Calculations on Ir_Co in Ti2Rh2CoCuAl2 (P-4m2, tetragonal) (on 1 of 4 sublattice sites) with r2SCAN meta-GGA yield a lattice constant a of 4.259 Å, a lattice constant c of 6.035 Å, a mean distance from the doped site to its 8 nearest neighbours of 2.637 Å and a change in volume per atom of 0.753 %. Calculations on Tl2ZnSnSe4(100) (I-42m, tetragonal) (film thickness 4.0 Å) with HSE06 hybrid DFT yield a theoretical band gap of 1.6 eV. With r2SCAN+D3(BJ), we obtain for As_Sb (q = 0) (site 3 of 5) in In7PAsSb5 (P1, triclinic) (vs. pure elements, 28 atoms/cell) (remark: doubtful: it includes the strain energy of another functional's geometry) a defect formation energy of -0.2 eV. Calculations on Ti2Ru3Sb2(11-20) (R3m, rhombohedral) (film thickness 10.9 Å) with N12 (remark: doubtful: the gap is so narrow that the bands may be crossed or inverted) yield a theoretical band gap of 0.0 eV. Calculations on Mg2TeO5 (C2/c, monoclinic) with revPBE0 yield a theoretical widest gap near the Fermi level of 5.367 eV and a theoretical gap between filled and empty levels of 5.367 eV. With HSE06 hybrid DFT, we obtain for V_Zr (q = 0) (next to 3 Pd, 12 Zn and 1 Zr) in Zr3PdZn8 (Cm, monoclinic) (simulation box of 36 atoms) a density of states within about 0.4 eV of the Fermi level of 0.492 states/eV per atom. With DFT (PBEsol), we obtain for Cr_Ni (q = 0) in BaCrNiAs2 (I-4m2, tetragonal) (vs. pure elements, 25 atoms/cell) (remark: doubtful) a defect formation energy of 0.9 eV. With PET-OMat-S (machine-learned potential), we obtain for Mo4CoGaSe7S (R3m, rhombohedral) a bulk modulus of 100 GPa.